First-principles data

BaP2 [P21/c] / r²SCAN+rVV10 / gap slope with pressure -21.4 meV/GPa / calculated gap slope with log volume 0.88 eV / calculated least direct gap slope with log volume 0.88 eV / hydrostatic bulk modulus 41.3 GPa
C6H4AgN5 [P-1] / r²SCAN+rVV10 / gap slope with pressure -60.9 meV/GPa / calculated gap slope with log volume 0.91 eV / calculated least direct gap slope with log volume 0.85 eV / hydrostatic bulk modulus 14.9 GPa
Rb2(H3PO4)(SeO4) [Pc] / DFT-r2SCAN / gap slope with pressure 90.8 meV/GPa / calculated gap slope with log volume -2.06 eV / calculated least direct gap slope with log volume -2.23 eV / hydrostatic bulk modulus 22.7 GPa
Cu2WO4 [P-1] / DFT-r2SCAN / gap slope with pressure -19.4 meV/GPa / calculated gap slope with log volume 0.87 eV / calculated least direct gap slope with log volume 0.79 eV / hydrostatic bulk modulus 45.0 GPa
LaBiCu2O2Se2 [P4mm] / DFT-r2SCAN / gap slope with pressure 65.1 meV/GPa / calculated gap slope with log volume -5.20 eV / calculated least direct gap slope with log volume -5.40 eV / hydrostatic bulk modulus 79.9 GPa
C12H6O2Br4 [C2] / r²SCAN+rVV10 / gap slope with pressure -142 meV/GPa / calculated gap slope with log volume 1.96 eV / calculated least direct gap slope with log volume 0.92 eV / hydrostatic bulk modulus 13.8 GPa
SrMnP2O7 [P2_1/c] / r²SCAN+U / gap slope with pressure -11.6 meV/GPa / calculated gap slope with log volume 0.77 eV / calculated least direct gap slope with log volume 0.60 eV / log moment slope with log volume 0.02 / hydrostatic bulk modulus 66.2 GPa
PbGeS3 [P2_1/c] / r²SCAN+rVV10 / gap slope with pressure -40.6 meV/GPa / calculated gap slope with log volume 1.05 eV / hydrostatic bulk modulus 25.8 GPa
C9H16N3O2P [P21] / r²SCAN+rVV10 / gap slope with pressure -138 meV/GPa / calculated gap slope with log volume 1.91 eV / calculated least direct gap slope with log volume 1.45 eV / hydrostatic bulk modulus 13.8 GPa
orthorhombic Zr2WO4(PO4)2 / DFT-r2SCAN / gap slope with pressure 39.4 meV/GPa / calculated gap slope with log volume -2.51 eV / calculated least direct gap slope with log volume -2.35 eV / hydrostatic bulk modulus 63.8 GPa; vs lab value: bulk modulus = 61.3 GPa (298 K)
NaHoSe2 [R-3m] / r²SCAN+rVV10 (remark: 4f levels left out) / gap slope with pressure -53.8 meV/GPa / calculated gap slope with log volume 2.39 eV / calculated least direct gap slope with log volume 1.39 eV / hydrostatic bulk modulus 44.4 GPa
AlRuO4 [P2_1/c] / DFT-r2SCAN / gap slope with pressure -6.7 meV/GPa / calculated gap slope with log volume 1.56 eV / calculated least direct gap slope with log volume 1.26 eV / log moment slope with log volume 0.62 / hydrostatic bulk modulus 233 GPa
Fe3V(PO4)4 [Pm] / r²SCAN+U / gap slope with pressure -17.9 meV/GPa / calculated gap slope with log volume 1.11 eV / calculated least direct gap slope with log volume 1.12 eV / log moment slope with log volume 0.04 / hydrostatic bulk modulus 61.9 GPa
Dy2VO5 [P2_1/c] / r²SCAN+U (remark: 4f levels left out; 4f moments left out) / gap slope with pressure 12.6 meV/GPa / calculated gap slope with log volume -1.35 eV / calculated least direct gap slope with log volume -1.44 eV / log moment slope with log volume -0.04 / hydrostatic bulk modulus 107 GPa
Zn4In2O7 [P6_3/mmc] / DFT-r2SCAN / gap slope with pressure 6.9 meV/GPa / calculated gap slope with log volume -1.04 eV / calculated least direct gap slope with log volume -1.04 eV / hydrostatic bulk modulus 150 GPa
coesite (SiO2) [C2/c] / DFT-r2SCAN / gap slope with pressure 58.0 meV/GPa / calculated gap slope with log volume -5.92 eV / calculated least direct gap slope with log volume -8.05 eV / hydrostatic bulk modulus 102 GPa; vs lab value: bulk modulus = 96.3 GPa (coesite)
AlSiSe [R-3m] / r²SCAN+rVV10 / gap slope with pressure -126 meV/GPa / calculated gap slope with log volume 4.26 eV / calculated least direct gap slope with log volume -0.24 eV / hydrostatic bulk modulus 33.7 GPa
SbTeI [C2/m] / r²SCAN+rVV10 / gap slope with pressure -69.6 meV/GPa / calculated gap slope with log volume 1.36 eV / calculated least direct gap slope with log volume 2.07 eV / hydrostatic bulk modulus 19.5 GPa
Ag2S2O7 [P-1] / DFT-r2SCAN / gap slope with pressure 27.6 meV/GPa / calculated gap slope with log volume -1.06 eV / calculated least direct gap slope with log volume -0.14 eV / hydrostatic bulk modulus 38.3 GPa
Li3LaSe3 [R-3] / DFT-r2SCAN / gap slope with pressure -29.4 meV/GPa / calculated gap slope with log volume 1.09 eV / calculated least direct gap slope with log volume 0.62 eV / hydrostatic bulk modulus 36.9 GPa
RbV3O8 [P2_1/m] / DFT-r2SCAN / gap slope with pressure 15.9 meV/GPa / calculated gap slope with log volume -0.45 eV / calculated least direct gap slope with log volume -0.21 eV / hydrostatic bulk modulus 28.4 GPa
Mg30MnTiO32 [P4/mmm] / r²SCAN+U / gap slope with pressure 40.1 meV/GPa / calculated gap slope with log volume -6.67 eV / log moment slope with log volume 0.02 / hydrostatic bulk modulus 166 GPa
KNbO(P2O7) [P2_1/c] / DFT-r2SCAN / gap slope with pressure 49.2 meV/GPa / calculated gap slope with log volume -1.51 eV / calculated least direct gap slope with log volume -1.84 eV / hydrostatic bulk modulus 30.7 GPa
RbHB2P2O9 [P2_1/c] / DFT-r2SCAN / gap slope with pressure 108 meV/GPa / calculated gap slope with log volume -3.96 eV / calculated least direct gap slope with log volume -4.00 eV / hydrostatic bulk modulus 36.8 GPa
YbOBr [P4/nmm] / r²SCAN+rVV10 / gap slope with pressure -2.5 meV/GPa / calculated gap slope with log volume 0.07 eV / calculated least direct gap slope with log volume 0.06 eV / log moment slope with log volume 0.00 / hydrostatic bulk modulus 29.5 GPa
Al2SiSe [I-42d] / DFT-r2SCAN / gap slope with pressure -27.2 meV/GPa / calculated gap slope with log volume 1.78 eV / calculated least direct gap slope with log volume 1.44 eV / hydrostatic bulk modulus 65.6 GPa
Ba2BiSbO6 [Fm-3m] / DFT-r2SCAN / gap slope with pressure 13.3 meV/GPa / calculated gap slope with log volume -1.79 eV / calculated least direct gap slope with log volume -3.32 eV / hydrostatic bulk modulus 134 GPa
CaMgB2O5 [P21/c] / DFT-r2SCAN / gap slope with pressure 70.4 meV/GPa / calculated gap slope with log volume -7.46 eV / calculated least direct gap slope with log volume -7.46 eV / hydrostatic bulk modulus 106 GPa
MnIn2F8 [C2/m] / r²SCAN+U / gap slope with pressure -73.5 meV/GPa / calculated gap slope with log volume 5.32 eV / calculated least direct gap slope with log volume 5.32 eV / log moment slope with log volume 0.02 / hydrostatic bulk modulus 72.4 GPa
KNaEuNbO5 [P4/nmm] / DFT-r2SCAN / gap slope with pressure 12.5 meV/GPa / calculated gap slope with log volume -1.02 eV / calculated least direct gap slope with log volume -0.86 eV / log moment slope with log volume 0.08 / hydrostatic bulk modulus 81.2 GPa
Sc2MoO6 [P4_2/mnm] / DFT-r2SCAN / gap slope with pressure 14.4 meV/GPa / calculated gap slope with log volume -2.80 eV / calculated least direct gap slope with log volume -2.80 eV / hydrostatic bulk modulus 194 GPa
CuRuTaO6 [P4_2nm] / DFT-r2SCAN / gap slope with pressure -24.1 meV/GPa / calculated gap slope with log volume 4.45 eV / calculated least direct gap slope with log volume 5.38 eV / log moment slope with log volume 0.52 / hydrostatic bulk modulus 185 GPa